Simulation summary

Crystal; Symmetry; System; Functional; Remark; Result
Al2Ga2InAs5; Imm2; -; rSCAN; doubtful: it includes the strain energy of another functional's geometry; E_form -0.5 eV/atom
GaAlSSe2; Cc; -3% biaxial strain in the (001) plane; PBE0-1/3; -; calculated energy band gap 4.6 eV